Relaxed structures from a DFT study of Co (P63/mmc); in shear on (10-10) along [-12-10]

They can include metastable forms, forms that only their symmetry keeps from distorting, and reference structures, such as a clean host or a free molecule. Many lattices were held, and may come from another functional.

The crystal (Co, net moment 3.1 μB), relaxed in PBEsol with its shear strain held at 1.4% and its other strains free:
{"group": "P2_1/m", "cell": {"a": 2.443, "b": 3.969, "c": 2.457, "beta": 119.38}, "sites": [["Co", "2e", 0.1669, 0.25, 0.8307]]}

The crystal (Co, net moment 3.1 μB), relaxed in PBEsol with its shear strain held at 3.5% and its other strains free:
{"group": "P2_1/m", "cell": {"a": 2.425, "b": 3.967, "c": 2.455, "beta": 118.4}, "sites": [["Co", "2e", 0.1679, 0.25, 0.8271]]}

The crystal (Co, net moment 3.2 μB), relaxed in PBEsol with its shear strain held at 7% and its other strains free:
{"group": "P2_1/m", "cell": {"a": 2.401, "b": 3.962, "c": 2.448, "beta": 116.61}, "sites": [["Co", "2e", 0.1718, 0.25, 0.8217]]}

The crystal (Co, net moment 3.2 μB), relaxed in PBEsol with its shear strain held at 10.5% and its other strains free:
{"group": "P2_1/m", "cell": {"a": 2.385, "b": 3.95, "c": 2.439, "beta": 114.68}, "sites": [["Co", "2e", 0.1776, 0.25, 0.8164]]}

The crystal (Co, net moment 3.2 μB), relaxed in PBEsol with its shear strain held at 14% and its other strains free:
{"group": "P2_1/m", "cell": {"a": 2.381, "b": 3.928, "c": 2.428, "beta": 112.63}, "sites": [["Co", "2e", 0.1859, 0.25, 0.8107]]}

The crystal (Co, net moment 3.3 μB), relaxed in PBEsol with its shear strain held at 17.5% and its other strains free:
{"group": "P2_1/m", "cell": {"a": 2.384, "b": 3.894, "c": 2.42, "beta": 110.57}, "sites": [["Co", "2e", 0.195, 0.25, 0.803]]}

The crystal (Co, net moment 3.2 μB), relaxed in PBEsol with its shear strain held at 12.25% and its other strains free:
{"group": "P2_1/m", "cell": {"a": 2.382, "b": 3.941, "c": 2.433, "beta": 113.67}, "sites": [["Co", "2e", 0.1815, 0.25, 0.8136]]}

The crystal (Co, net moment 3.5 μB), relaxed in r2SCAN with its shear strain held at 1.4% and its other strains free:
{"group": "P2_1/m", "cell": {"a": 2.456, "b": 4.015, "c": 2.467, "beta": 119.35}, "sites": [["Co", "2e", 0.1681, 0.25, 0.8281]]}

The crystal (Co, net moment 3.5 μB), relaxed in r2SCAN with its shear strain held at 3.5% and its other strains free:
{"group": "P2_1/m", "cell": {"a": 2.441, "b": 4.013, "c": 2.46, "beta": 118.24}, "sites": [["Co", "2e", 0.174, 0.25, 0.8222]]}

The crystal (Co, net moment 3.5 μB), relaxed in r2SCAN with its shear strain held at 2.45% and its other strains free:
{"group": "P2_1/m", "cell": {"a": 2.448, "b": 4.014, "c": 2.463, "beta": 118.8}, "sites": [["Co", "2e", 0.171, 0.25, 0.825]]}

The crystal (Co, net moment 3.5 μB), relaxed in r2SCAN with its shear strain held at 2.98% and its other strains free:
{"group": "P2_1/m", "cell": {"a": 2.444, "b": 4.013, "c": 2.461, "beta": 118.52}, "sites": [["Co", "2e", 0.1725, 0.25, 0.8236]]}

The crystal (Co, net moment 3.5 μB), relaxed in r2SCAN with its shear strain held at 4.37% and its other strains free:
{"group": "P2_1/m", "cell": {"a": 2.436, "b": 4.011, "c": 2.456, "beta": 117.75}, "sites": [["Co", "2e", 0.1772, 0.25, 0.8196]]}

The crystal (Co, net moment 3.5 μB), relaxed in r2SCAN with its shear strain held at 5.68% and its other strains free:
{"group": "P2_1/m", "cell": {"a": 2.432, "b": 4.009, "c": 2.448, "beta": 116.96}, "sites": [["Co", "2e", 0.1839, 0.25, 0.8142]]}

The crystal (Co, net moment 3.5 μB), relaxed in r2SCAN with its shear strain held at 5.25% and its other strains free:
{"group": "P2_1/m", "cell": {"a": 2.433, "b": 4.01, "c": 2.451, "beta": 117.23}, "sites": [["Co", "2e", 0.1814, 0.25, 0.8163]]}

The crystal (Co, net moment 3.5 μB), relaxed in r2SCAN with its shear strain held at 4.86% and its other strains free:
{"group": "P2_1/m", "cell": {"a": 2.434, "b": 4.011, "c": 2.453, "beta": 117.47}, "sites": [["Co", "2e", 0.1794, 0.25, 0.8179]]}

The crystal (Co, net moment 3.3 μB), relaxed in RPBE with its shear strain held at 1.4% and its other strains free:
{"group": "P2_1/m", "cell": {"a": 2.502, "b": 4.071, "c": 2.516, "beta": 119.38}, "sites": [["Co", "2e", 0.167, 0.25, 0.8304]]}

The crystal (Co, net moment 3.3 μB), relaxed in RPBE with its shear strain held at 3.5% and its other strains free:
{"group": "P2_1/m", "cell": {"a": 2.483, "b": 4.069, "c": 2.513, "beta": 118.38}, "sites": [["Co", "2e", 0.1685, 0.25, 0.8263]]}

The crystal (Co, net moment 3.3 μB), relaxed in RPBE with its shear strain held at 7% and its other strains free:
{"group": "P2_1/m", "cell": {"a": 2.459, "b": 4.063, "c": 2.505, "beta": 116.56}, "sites": [["Co", "2e", 0.1736, 0.25, 0.3203]]}

The crystal (Co, net moment 3.4 μB), relaxed in RPBE with its shear strain held at 14% and its other strains free:
{"group": "P2_1/m", "cell": {"a": 2.447, "b": 4.018, "c": 2.484, "beta": 112.51}, "sites": [["Co", "2e", 0.1909, 0.25, 0.8065]]}

The crystal (Co, net moment 3.3 μB), relaxed in RPBE with its shear strain held at 8.75% and its other strains free:
{"group": "P2_1/m", "cell": {"a": 2.452, "b": 4.056, "c": 2.5, "beta": 115.59}, "sites": [["Co", "2e", 0.1769, 0.25, 0.8174]]}

The crystal (Co, net moment 3.3 μB), relaxed in RPBE with its shear strain held at 12.25% and its other strains free:
{"group": "P2_1/m", "cell": {"a": 2.446, "b": 4.034, "c": 2.489, "beta": 113.56}, "sites": [["Co", "2e", 0.1856, 0.25, 0.8108]]}

The crystal (Co, net moment 3.3 μB), relaxed in RPBE with its shear strain held at 10.5% and its other strains free:
{"group": "P2_1/m", "cell": {"a": 2.447, "b": 4.048, "c": 2.494, "beta": 114.59}, "sites": [["Co", "2e", 0.1809, 0.25, 0.8143]]}
